tungsten telluride WTe2, two-dimensional (2D) nanosheet
functional: LAK
ionization energy: 4.68 eV

WSe2, sheet
functional: AM05
ionization energy: 5.16 eV

InAsS4, two-dimensional (2D) nanosheet, under an in-plane biaxial strain of +4%
functional: r²SCAN+D3(BJ)
ionization energy: 6.59 eV

HfZrS2Se2, sheet, +2% biaxial strain in its plane
functional: GGA-PBEsol
ionization energy: 5.98 eV

ordered Hf0.5Zr0.5S2, two-dimensional (2D) nanosheet, under an in-plane biaxial strain of +6%
functional: GGA-PBEsol
ionization energy: 6.64 eV

tin sulfide SnS, two-dimensional (2D) nanosheet
functional: GGA-PBEsol
remark: doubtful
ionization energy: 6.67 eV

ordered Hf0.6Zr0.4S2, two-dimensional (2D) nanosheet, uniaxial Δa/a_0 = +0.5%, with a the shortest lattice vector
functional: RPBE
ionization energy: 6.40 eV

AlBP2, sheet
functional: HSE06@PBE
ionization energy: 5.63 eV

titanium tin sulfide TiSnS4, two-dimensional (2D) nanosheet, under an in-plane biaxial strain of +1.2%
functional: GGA-PBEsol
ionization energy: 6.42 eV

GeS2, two-dimensional (2D) nanosheet
functional: LAK
ionization energy: 6.16 eV

ScBiSe2Te, sheet
functional: MS2
remark: doubtful
ionization energy: 4.93 eV

Mo3TiS6Se2, two-dimensional (2D) nanosheet, under an in-plane biaxial strain of +2%
functional: GGA-PBEsol
remark: doubtful
ionization energy: 5.90 eV

bismuth indium telluride BiInTe3, two-dimensional (2D) nanosheet
functional: HSE03
remark: doubtful
ionization energy: 5.57 eV

PbBr2, sheet, +2.4% biaxial strain in its plane
functional: GGA-PBEsol
ionization energy: 6.88 eV

Sc2SeTe2, two-dimensional (2D) nanosheet
functional: GGA-PBE
remark: doubtful
ionization energy: 5.34 eV

ordered W0.5Mo0.5S2, two-dimensional (2D) nanosheet
functional: PBE0
ionization energy: 6.63 eV

CrOBr, sheet, -1.5% biaxial strain in its plane
functional: GGA-PBEsol
ionization energy: 4.99 eV

ordered W0.5Mo0.5Te2, two-dimensional (2D) nanosheet, uniaxial strain ε_yy = +1.5%, y in-plane and ⊥ shortest lattice vector
functional: GGA-PBEsol
ionization energy: 4.86 eV

BeSiCSe, two-dimensional (2D) nanosheet
functional: GGA-PBE
remark: doubtful
ionization energy: 5.05 eV

ordered Mo0.25W0.75S2, two-dimensional (2D) nanosheet
functional: LDA+SOC
ionization energy: 5.83 eV

zinc bismuth telluride ZnBi2Te4, two-dimensional (2D) nanosheet, under an in-plane biaxial strain of +1.2%
functional: LDA
ionization energy: 5.18 eV

PtPdSe2S2, two-dimensional (2D) nanosheet
functional: HSE06@PBE
ionization energy: 5.97 eV

molybdenum oxide MoO3, two-dimensional (2D) nanosheet, under an in-plane biaxial strain of -0.8%
functional: TPSS
ionization energy: 8.51 eV

ordered Al0.5In0.25Ga0.25Te0.25Se0.75, two-dimensional (2D) nanosheet, under an in-plane biaxial strain of +2%
functional: GGA-PBE
remark: doubtful
ionization energy: 5.87 eV

manganese bismuth telluride MnBi2Te4, two-dimensional (2D) nanosheet
functional: r²SCAN
ionization energy: 5.06 eV

niobium tungsten rhenium sulfide NbWReS6, two-dimensional (2D) nanosheet, ε_yy = +1%, other strain components zero, y in-plane and ⊥ shortest lattice vector
functional: LDA
ionization energy: 5.96 eV

As2S3, sheet
functional: r²SCAN
ionization energy: 5.90 eV

GeSe, two-dimensional (2D) nanosheet
functional: RPBE
remark: doubtful: it relaxed to a cell whose proportions differ from the given one's by over 8%
ionization energy: 4.85 eV

InGaS2, sheet
functional: PBE0@PBE
remark: doubtful
ionization energy: 7.44 eV

BiSb3Se2Te4, two-dimensional (2D) nanosheet
functional: LDA
ionization energy: 5.38 eV

MoSeTe, sheet
functional: HSE
remark: doubtful: the step to a band edge, which was taken from another method's bands, may not hold here
ionization energy: 4.22 eV

Pt3TeS2Se3, sheet, +1% biaxial strain in its plane
functional: rSCAN
ionization energy: 5.98 eV